DFT results

Crystal	System	Functional	Lowest optical phonon at the zone centre (negative if imaginary) [cm⁻¹]
cubic MoBaO3	(001) biaxial strain, ε = +1.2%	PBEsol	132.8